DFT-r2SCAN gives Ti2TaAl3 in Pmmm a density of states within about 0.2 eV of the Fermi level of 0.571 states/eV per atom, a Drude plasma energy (mean over directions) of 4.615 eV and a resistivity times mean free path, ρλ (mean over directions) of 11.72 10⁻¹⁶ Ω m².
DFT-PBEsol gives TaNbSi2C4 in P3m1 (-3% biaxial strain in the (10-10) plane) a lowest optical phonon at the zone centre (negative if imaginary) of 55.45 cm⁻¹.
optB88-vdW predicts that GaIrSr₂N in #123 (remark: doubtful: it includes the strain energy of another functional's geometry) has a formation energy of -0.62 eV per atom.
DFT-PBEsol gives AlGaInP₃ in #156 (under biaxial strain of +1.5% in the (0001) plane) (remark: without LO-TO splitting) a highest zone-center phonon of 430 cm⁻¹.
HISS predicts that Y₄Te₃S₄ in #12 (+1.2% shear, axes [100] and [010]) has a calculated band gap of 2.39 eV.
DFT-r2SCAN gives SnSc₂As in #166 a lattice constant a of 3.788 Å, a lattice constant c of 21.95 Å, a density of 5.179 g/cm³ and a mean distance to the nearest neighbour of 2.770 Å.
rSCAN gives In₄AsPSb₂ in #8 a calculated band gap of 0.00 eV.
PET-OMat-S (machine-learned potential) predicts that Co₂Ta in #65 has a formation energy of -0.22 eV per atom.
rVV10 predicts that Pd₃TeSe₅ in #156 (same cell size and shape as Pt₃TeSe₅) has a density of states within about 0.2 eV of the Fermi level of 0.501 states/eV per atom.
DFT (LDA) predicts that SnC₂N₄ in #224 has a volume of 27.4 Å³ per atom.
DFT-PBEsol gives HgZn₂Au₆Pt₃ in #35 a volume of 16.2 Å³ per atom.
DD-r2SCANH gives Rb2SeCl4IBr in I4mm (+0.75% shear strain between [100] and [001]) a calculated band gap of 3.11 eV.